Calculated properties

| compound | system | functional | remark | result |
|---|---|---|---|---|
| H-covered Si$_{0.5}$Ge$_{0.5}$(100)-(2×1) in which both atoms of every dimer carry one H each | reaction SiH3Me → SiH2Me* + H* (opening one of the surface's Si-Ge bonds; SiH3Me = methylsilane), 10 Pa gas pressure, 1.22 nm² cell | transition-state theory on HSE06-D3(BJ)//r²SCAN+rVV10 | r2SCAN+rVV10 missed its lab check on sticking probabilities; one random arrangement of the alloy; with estimated vibrations | log10 of the net rate per site in s⁻¹, ignoring competing reactions (150 °C) -18.1; log10 of the net rate per site in s⁻¹, ignoring competing reactions (250 °C) -14.2; log10 of the net rate per site in s⁻¹, ignoring competing reactions (350 °C) -11.6; log10 of the net rate per site in s⁻¹, ignoring competing reactions (450 °C) -9.6 |
| free-standing rutile (P42/mnm) GeO$_{2}$(001) slab with 13 cation layers | bare surfaces | r²SCAN+rVV10 | not checked against measurements | mean cation Bader charge in cation layer 1 (counted from the surface, mean of both faces) 2.38 e; mean cation Bader charge in cation layer 2 (counted from the surface, mean of both faces) 2.53 e; mean cation Bader charge in cation layer 3 (counted from the surface, mean of both faces) 2.58 e; mean cation Bader charge in cation layer 4 (counted from the surface, mean of both faces) 2.58 e; mean cation Bader charge in cation layer 5 (counted from the surface, mean of both faces) 2.59 e; mean cation Bader charge in cation layer 6 (counted from the surface, mean of both faces) 2.59 e |